DFT results

Crystal; Symmetry; Case; Method; Result
PdPt2NiSiGe; P3m1; (1+1) SL; MS2; density of states within about 0.4 eV of the Fermi level 0.321 states/eV per atom
Hf-Ti-Fe-Al compound HfTiFe4Al2; P4/mmm; (1+1) SL; AM05; "density of states within about 0.4 eV of the Fermi level 0.964 states/eV per atom; spin polarisation near the Fermi level -50.57 %; largest spin moment on one atom 0.556 μB"
ScInTe2; P-3m1; 1 + 1 superlattice; optPBE-vdW; density of states within about 0.4 eV of the Fermi level 0.168 states/eV per atom
ZrTaSeTe3; P3m1; -; M06-SX; density of states within about 0.4 eV of the Fermi level 0.299 states/eV per atom